Simulation summary

1. FeRh5Ga4 in P4/mmm: AM05 (remark: doubtful: it includes the strain energy of another functional's geometry) ΔEf -0.57 eV atom⁻¹
2. Sn11Si in C2: MACE-MPA-0 (machine-learned potential) incompressibility 29 GPa
3. Ni4AuGa3 in P4/mmm, neutral Ga vacancy (site 3 of 3), 32-atom cell: r2SCAN+rVV10 electronic density of states near the Fermi level (within about 0.4 eV) 0.473 states/eV per atom
4. hexagonal CdZn2S3 in #186, aluminum on the zinc site (site 2 of 2), 1 in 16: PBEsol ΔE_sub 0.75 eV